NaMnAs (sodium manganese arsenide) (space group P4/nmm), (110) plane strained biaxially by -2.4% by MACE-MPA-0+D3(BJ) (machine-learned potential) (remark: doubtful: it relaxed to a cell whose proportions differ from the given one's by over 8%) → energy difference ΔE with respect to the unstrained lattice 6.559 meV atom⁻¹, direction-averaged in-plane stress σip (positive for tension) -2.553 GPa
HfGe2SiO8 (space group Pm), (001) plane strained biaxially by +1.6% by SevenNet-0 (machine-learned potential) → energy difference ΔE with respect to the unstrained lattice 5.437 meV atom⁻¹, direction-averaged in-plane stress σip (positive for tension) 5.436 GPa
L10 TiGa, (001) plane strained biaxially by +1.2% by PET-MAD-S 1.6 (machine-learned potential) → energy difference ΔE with respect to the unstrained lattice 2.556 meV atom⁻¹, direction-averaged in-plane stress σip (positive for tension) 2.182 GPa
Cu3CoNi2P3 (space group Amm2), -1.5% biaxial strain in the (010) plane by MS2 (remark: doubtful: it includes the strain energy of another functional's geometry) → energy difference ΔE with respect to the unstrained lattice -1.810 meV atom⁻¹
Cd3SeTe2 (space group I-4m2), +1.6% biaxial strain in the (001) plane, other dimensions held by MACE-MPA-0 (machine-learned potential) → energy difference ΔE with respect to the unstrained lattice 3.915 meV atom⁻¹, direction-averaged in-plane stress σip (positive for tension) 1.101 GPa
Ti12In2TlSn intermetallic (space group P-6m2), ε_[0001] = +2.25%, uniaxial by r2SCAN+SOC (remark: doubtful: it includes the strain energy of another functional's geometry) → energy difference ΔE with respect to the unstrained lattice 1.810 meV atom⁻¹
Ba2HfZrO6 (barium hafnium zirconium oxide) (space group P4/mmm), ε_[110] = -1.5%, uniaxial by GGA-PBEsol → energy difference ΔE with respect to the unstrained lattice 2.648 meV atom⁻¹, uniaxial stress (tension positive) -3.734 GPa
VNbO4 (space group Cmmm), -1.2% uniaxial strain along [100] by MACE-MPA-0 (machine-learned potential) → energy difference ΔE with respect to the unstrained lattice 1.804 meV atom⁻¹, uniaxial stress (tension positive) -4.161 GPa
Hf3S4Se2 (space group P-3m1), (0001) plane strained biaxially by -1% by PBE+D3(BJ) → energy difference ΔE with respect to the unstrained lattice 2.190 meV atom⁻¹, direction-averaged in-plane stress σip (positive for tension) -1.411 GPa
Ti2SeS (space group Pmm2), (010) plane strained biaxially by +2.4% by GGA-PBE → energy difference ΔE with respect to the unstrained lattice 15.02 meV atom⁻¹, direction-averaged in-plane stress σip (positive for tension) 6.080 GPa
NbTi3C4 (niobium titanium carbide) (space group Pmmm), (001) plane strained biaxially by -1.2% by PET-OMAD-S (machine-learned potential) → energy difference ΔE with respect to the unstrained lattice 4.916 meV atom⁻¹, direction-averaged in-plane stress σip (positive for tension) -6.590 GPa
Ge5Si (space group P3m1), +0.75% biaxial strain in the (11-20) plane by GGA-PBEsol → energy difference ΔE with respect to the unstrained lattice 1.294 meV atom⁻¹, direction-averaged in-plane stress σip (positive for tension) 1.237 GPa
Zr2VRu3Si3 (zirconium vanadium ruthenium silicide) (space group Amm2), (001) plane strained biaxially by -1% by SevenNet-0 (machine-learned potential) → energy difference ΔE with respect to the unstrained lattice 1.849 meV atom⁻¹, direction-averaged in-plane stress σip (positive for tension) -1.925 GPa
HfZrO4 (HZO) (space group P-4m2), (001) plane strained biaxially by +0.8% by GGA-PBE → energy difference ΔE with respect to the unstrained lattice 2.492 meV atom⁻¹, direction-averaged in-plane stress σip (positive for tension) 4.369 GPa
PrFe2Ge2 (space group I4/mmm), +2.25% shear strain between [100] and [001] by MACE-MPA-0 (machine-learned potential) (remark: doubtful: it relaxed to a cell whose proportions differ from the given one's by over 8%) → energy difference ΔE with respect to the unstrained lattice 1.749 meV atom⁻¹, shearing stress (τ) 1.480 GPa
L12 TaCo3, (110) plane strained biaxially by +1.5% by EAM (force field) → energy difference ΔE with respect to the unstrained lattice 6.401 meV atom⁻¹, direction-averaged in-plane stress σip (positive for tension) 5.492 GPa